At the rVV10 level, a sheet of HfSeTe (Pm) (2 layers) shows a cleavage energy of 0.4 J/m2. According to HSE06, the (110) surface of tetragonal Fe₃Ni₂Pt (P4/mmm) (5.5-Å-thick slab) (remark: doubtful) has a spin polarisation near the Fermi level of -47.03 %. According to PBEsol, monoclinic BaCoO₅Ru (C2/c) (remark: doubtful) has a volume of 13 Å³/atom. At the SG4 level, Hf(Sc) in cubic IrMgSc₂ (Fm-3m) (on 1 of 16 sublattice sites) shows a density of states within about 0.4 eV of the Fermi level of 0.649 states/eV per atom. At the r²SCAN level, Pt(Ir) in orthorhombic IrYZn (Cmcm) (on 1 of 12 sublattice sites) shows a substitution energy of -0.9 eV. At the SOGGA level, the (101) surface of tetragonal Ga₄Mn₂Sc (I4/mmm) (11.9-Å-thick slab) (remark: doubtful: it includes the strain energy of another functional's geometry) shows a surface energy of 1.7 J/m2. According to r2SCAN+SOC, Zn substituting for Al in CuAlSe2 (R3m) (1 in 7) has a density of states within about 0.4 eV of the Fermi level of 0.157 states/eV per atom. At the PBEsol level, Ge(Si) in tetragonal FeRuSi₂Y₂ (P-4m2) (on 1 of 8 sublattice sites) shows a substitution energy of 0.3 eV. According to optB88-vdW, Sb substituting for Si in Mg2Si (Fm-3m) (1 in 16) (remark: doubtful: it includes the strain energy of another functional's geometry) has a substitution energy of -0.3 eV. According to HSE06, the (101) surface of tetragonal Mo₂Ta₃W (P4/mmm) (12.1-Å-thick slab) has a calculated band gap of 0.0 eV. At the PBEsol level, a (100)-cut slab of HfMgZn (~8 Å thick, outermost Mg replaced by In) shows a density of states within about 0.2 eV of the Fermi level of 0.768 states/eV per atom. At the r2SCAN+SOC level, In(Bi) in monoclinic BiGaSr₄ (C2/c) (on 1 of 4 sublattice sites) (remark: doubtful: it includes the strain energy of another functional's geometry) shows a substitution energy of 1.3 eV.